1. the reaction SiH3CH3* → CH3* + SiH3* on Si-terminated tetragonal MoSi2(112) precovered with 6.5 CH3 per nm², 1.24 nm² cell: harmonic transition-state theory on optB88-vdW//rev-vdW-DF2 (remark: the same calculation in rev-vdW-DF2 missed its lab check on clean surfaces' barriers; the layer has a lower arrangement that the search missed; the barrier may be far too high, as the path may not begin at the reactant's lowest pose; the surface itself rearranges; counts from the reactant's rearranged layer; the top may be too high, as its layer is in a higher form than the reactant's; may include a further rebuilding of the surface) log10 of the reaction probability per collision from the gas (300 °C, if the layer doesn't block it) -28.4
2. a-InGaZnO4 surface at a coverage of 6.9 OH/nm², band of the O-H stretch of hydrogen-bonded OH bonded to two Zn (one mode per cell) at the reacting site after the step O-H* + Si(OEt)4 → O-Si(OEt)3* + EtOH, 1.2 nm² surface cell: PBEsol (remark: one small patch, and a learned potential made the glass; the product may have lower forms) mean length of the stretching bonds 0.991 Å
3. vacant Si site near the interface of SiO2 on 4H-SiC(1-100), at a depth of 2.1 Å in the 4H-SiC from interface 2, site bound to 4 C: HSE06 (remark: one site in one model; this method missed its lab check) isotropic C-13 hyperfine coupling of the atom with the most spin (charge state -3) 142.1 MHz
4. amorphous Si28B24N54C8H10 cell representing SiBCN with 8 at.% H, reaction B-N + HBr → B-Br + H-N of one molecule with one B-N bond, a single bond of length 1.45 Å selected for low TS energy, target B bound to 3 N, departing N bound to 1 H plus 2 B at 104° and 118° from the bond: PBE0-D3(BJ) on r²SCAN+rVV10 geometries (remark: the glass is a bond-switching model; this glass's gap and easiest reactions may be those of defects) theoretical gap of the cell at Γ (before the molecule comes) 4.09 eV
5. rutile TiO2 with 4 Ti replaced by Sb, plus 1 Ti vacancy, per 16 formula units, lowest-energy configuration found, zero stress, space group C2/m, axes of the ideal rutile cell with a ≤ b: PBEsol (remark: the same calculation in PBEsol on the r2SCAN+rVV10 structure missed its lab check; the rutile cell can't hold a distortion that may lower it) optical permittivity along a 5.76, optical permittivity along b 5.81, optical permittivity along c 6.88
6. Re2Al [No. 139], Al interstitial: PBEsol + transition-state theory with r²SCAN vibrations (remark: the same calculation in r2SCAN missed its lab check on diffusion in compounds; a lower path may exist) log10 of the defect's own diffusion coefficient in cm²/s at 300 °C (in the basal plane) -3.8
7. Al(CH3)2Cl* ⟶ Al(CH3)Cl* + CH3* on Al/Rh-terminated RhAl(110) with an F areal density of 11.9 atoms per nm², supercell area of 1.01 nm²: optB88-vdW//rev-vdW-DF2 (remark: the same calculation in rev-vdW-DF2 missed its lab check on clean surfaces' barriers; the surface itself rearranges; the layer rearranges into a higher form than its reference, and a lower one may exist; an adsorbed state may be short-lived; it may split as it lands; the layer has a lower arrangement that the search missed; the saddle has no imaginary mode on a rigid slab; may include a further rebuilding of the surface) activation barrier from the adsorbed reactant 0.00 eV
8. hydrogenated amorphous Si network (H12Si108) in which 10% of the atoms are H, reaction Si-Si + HBr → Si-Br + H-Si of one molecule with one Si-Si bond, at one 2.43 Å bond picked for a low transition state, with the attacked Si bonded to 4 Si, and the leaving Si to 4 Si at angles of 94°, 104° and 126° to the bond, in the product: r²SCAN+rVV10 (remark: a learned potential made the glass; other bonds change too) distance from the attacked Si to the leaving Si 3.26 Å, distance from the attacked Si to the molecule's Br 2.48 Å, distance from the molecule's Br to the transferred H 2.75 Å, distance from the leaving Si to the transferred H 1.62 Å
9. Si-rich hydrogenated amorphous silicon nitride (a-SiN:H, 13 at.% H, Si52N56H16 supercell), one NH3 molecule: r²SCAN+rVV10 (remark: not checked against measurements; the glass is a bond-switching model; for the intact gas, which may also react with the glass; in some cells the gas only turns or shifts at the saddle, or a lower path may be missing, or the gas reacts beyond the saddle, or one of the path's saddles is unconfirmed, so the barrier may be too low) barrier to permeation (highest point of the easiest path through the glass, relative to the free gas, median over 5 cells) 3.23 eV, barrier to permeation with zero-point energy (highest point of the easiest path through the glass, relative to the free gas, median over 5 cells) 3.37 eV, barrier to diffusion (highest point of the easiest path through the glass, relative to the lowest site, median over 5 cells) 3.80 eV, barrier to diffusion with zero-point energy (highest point of the easiest path through the glass, relative to the lowest site, median over 5 cells) 3.87 eV
10. octafluorocyclobutane adsorbed on amorphous Al2O3 with 7.2 F per nm², molecular adsorption, coverage 0.90 nm⁻²: RPBE-D3//r²SCAN+rVV10 (remark: not checked against measurements; one small patch, and a learned potential made the glass; the surface is metastable, as it has a lower form) adsorption energy (negative if bound) -0.28 eV
11. amorphous Ga-Zn oxide (Ga:Zn = 1:2), O atom (neighbours Ga at 1.89 Å (which has 5 O), Ga at 1.93 Å (5 O), Zn at 1.95 Å (4 O), Zn at 2.38 Å (4 O); 3.98 Å from the defect) at an O vacancy holding two H (charge 0; as two H on metals; the missing O was bonded to 2 Ga and 1 Zn; nearest metals Zn at 1.7 Å, Ga at 2.3 Å, Ga at 2.3 Å, Zn at 3.4 Å and Ga at 3.4 Å): LAK on r²SCAN geometries (remark: such values missed their lab check; a learned potential made the glass) quadrupole coupling C_Q of ¹⁷O 3.55 MHz, field-gradient asymmetry η 0.48
12. gas-phase protolysis Cu(dmap)2 + N2H4 → Cu(NH2NH)(dmap) + Hdmap, Hdmap: 1-dimethylamino-2-propanol, dmap: 1-dimethylamino-2-propoxide: PBE0-D3(BJ)//ωB97X-D3(BJ) (remark: the same calculation in ωB97M-V missed its lab check on activation energies; the saddle lies below the separated products) activation enthalpy at 298 K (from separated reactants, doublet path) 21.0 kJ/mol
13. otherwise Cl-covered Ge(001)-2×1, reaction SiCl4(g) → SiCl3* + Cl* (dissociative adsorption) at the two atoms of one dimer (bare Ge and bare Ge), 2.56 nm² cell: transition-state theory on rev-vdW-DF2//r²SCAN+rVV10 (remark: r2SCAN+rVV10 missed its lab check on barriers) log10 of the rate of crossing the barrier in s⁻¹ (from the gas at 1 Torr, per free site, 300 °C) -2.7, log10 of the rate of crossing the barrier in s⁻¹ (from the gas at 1 Torr, per free site, 400 °C) -2.1, log10 of the rate of crossing the barrier in s⁻¹ (from the gas at 1 Torr, per free site, 500 °C) -1.6, log10 of the rate constant of crossing the barrier in s⁻¹ (from the adsorbed state, 300 °C) 3.8, log10 of the rate constant of crossing the barrier in s⁻¹ (from the adsorbed state, 400 °C) 5.0, log10 of the rate constant of crossing the barrier in s⁻¹ (from the adsorbed state, 500 °C) 5.9
14. first transition state in the aqueous cleavage of the Si-O bond of Si(NH2)3-OSiH3 (a cluster model of silicon oxynitride) by HF2⁻ with NH4⁺, 3 further explicit waters, etchant at 1 mol/L, its parts already together, associative path; at this point: Si-F forms: B3LYP-D4/C-PCM Si-O distance (bond to the leaving group) 1.649 Å, magnitude of the imaginary frequency 93 cm-1, Si-F distance (forming bond) 2.462 Å, angle between the forming bond and the bond to the leaving group 176 degrees
15. dissociation of adsorbed CF3CHO into adsorbed CF3CO and H on I-precovered Ir(111) (2.9 I atoms per nm²), supercell area of 1.03 nm²: rev-vdW-DF2 (remark: this method missed its lab check on clean surfaces' barriers; only an estimate, as no saddle converged) activation barrier from the adsorbed reactant 0.10 eV, reverse activation barrier from the separately adsorbed products 0.62 eV
16. Hf [P63/mmc], B migration by the interstitial mechanism, in the slowest direction, along [001]: r²SCAN+rVV10 + harmonic transition-state theory on rescaled r²SCAN geometries and vibrations (remark: the same calculation in r2SCAN missed its lab check on diffusivities) log10 of the diffusivity in m²/s (100 °C) -35.3, log10 of the diffusivity in m²/s (400 °C) -22.1, log10 of the diffusivity in m²/s (800 °C) -16.0, activation energy of diffusion (Arrhenius slope at 400 °C) 2.19 eV, log10 of the diffusion prefactor D0 in m²/s (400 °C) -5.7